First-principles data

| Compound | Space group | System | Functional | Remark | Formation energy per atom [eV atom⁻¹] | measured |
|---|---|---|---|---|---|---|
| Co21Ga2B6 | Fm-3m | - | DFT-PBE | - | -0.2 | - |
| V2S2SeTe | P3m1 | - | PBE+D3(BJ) | - | -0.7 | - |
| Hf2ZrTi2N5 | Imm2 | - | MACE-MPA-0 (machine-learned potential) | - | -1.8 | - |
| Sc2GaAl2Sb5 | Cm | Cm order with 50% unlike pairs | PET-OMat-S+D3(BJ) (machine-learned potential) | - | -0.1 | - |
| RuNbMo2O10 | P4mm | - | LAK | doubtful: it includes the strain energy of another functional's geometry | -2.1 | - |
| GeSb2SeTe3 | Imm2 | - | r²SCAN+rVV10 | doubtful: it includes the strain energy of another functional's geometry | 0.0 | - |
| PbAs2Ta2O9 | I4/mmm | - | MACE-MPA-0 (machine-learned potential) | - | -2.0 | - |
| AgCuO4 | Imma | - | DFT (LDA) | doubtful: it includes the strain energy of another functional's geometry | 0.0 | - |
| Sc4AsN3 | Cm | - | DFT (LDA) | - | -1.9 | - |
| Hf2Zr2C3N | R-3m | - | DFT-PBEsol | - | -1.3 | - |
| ScAlO3 | P4/mbm | - | PW91 | - | -3.1 | - |
| ilmenite-type LiNbO3 | R-3 | - | WC | - | -2.7 | LiNbO3 (R3c): formation enthalpy = -1338 kJ/mol |
| ScLuIn2O6 | I-42m | - | SevenNet-l3i5+D3(BJ) (machine-learned potential) | - | -2.2 | - |
| delta-Pd2Al3 | P-3m1 | - | PET-MAD-S 1.6 (machine-learned potential) | - | -0.8 | - |
| SnSiC2 | P63mc | - | PBE+D3 | doubtful: it includes the strain energy of another functional's geometry | 0.4 | - |
| W2TiReS8 | P3m1 | - | SevenNet-l3i5 (machine-learned potential) | doubtful: it includes the strain energy of another functional's geometry | -0.8 | - |